Calculated properties

KBa$_{4}$Zn$_{2}$Al$_{3}$Bi in Amm2 was studied in r2SCAN meta-GGA, where its cell volume per atom equals 32.8 Å^3/atom.
Within r²SCAN, averaged at 300 K, AgAlSeS in P3m1 is found to have a ⟨m$_{h}$*⟩ of 1.45 m₀.